| compound | space group | case | functional | work function [eV] | observed |
|---|---|---|---|---|---|
| rock salt scandium phosphide | Fm-3m | (001) surface, t_film = 10.5 Å | PW91 | 4.40 | - |
| SnNbS4 | P2/m | 2D sheet, 4-layer stack | GGA-PBE | 5.85 | - |
| Ti4CN3 | R-3m | (11-20) surface, t_film = 6.0 Å | r²SCAN | 3.45 | - |
| WNbS4 | Pmma | 2D sheet, 1 ML | rev-vdW-DF2 | 6.12 | - |
| CuAl2 | P-3m1 | (10-10) surface, t_film = 14.7 Å | r²SCAN | 4.29 | - |
| CaCO | - | (100) thin film, approximately 9 Å thick | GGA-PBEsol | 2.66 | - |
| diiron boride (Fe2B) | I4/mcm | (101) surface, t_film = 8.0 Å | GGA-PBE | 3.96 | Fe2B (I4/mcm): work function = 3.3 eV |
| AlCoRuNb | P4mm | (110) surface, t_film = 8.7 Å | GGA-PBEsol | 4.55 | - |
| AuMg3 | - | (0001) thin film, ~8 Å thick, outermost Mg replaced by Hg | GGA-PBEsol | 4.29 | - |
| SnGa3 | - | (010) thin film, ca. 8 Å thick, in the ordered crystal's own setting, outermost Sn sites occupied by Ge | GGA-PBEsol | 4.47 | - |
| SnSi4C3Ge2 | P3m1 | (11-20) surface, t_film = 5.2 Å | PBE+D3(BJ) | 4.73 | - |
| Nb2CN | Pmmn | (010) surface, t_film = 6.6 Å | GGA-PBEsol | 3.39 | - |